formula  case  functional  remark  average effective coordination number (ECN) of scandium atoms  mean distance from Sc to its bonded neighbours [Å]  average Bader effective charge of Sc [e]  Sc–Sc NN distance [Å]  shortest Sc–V_O distance [Å]  change in bond vectors far from the dopant atoms (mean) [Å]
unsupported 6-cation-layer slab model of the rutile (P42/mnm) TiO2 (110) surface  2×1 surface cell, unpassivated surfaces, 2 Sc_Ti and 1 V_O per 38 Å² supercell, dopants in the first (outermost) cation layer  r2SCAN+rVV10  not checked against measurements  5.0  2.038  2.08  3.56  1.90  0.02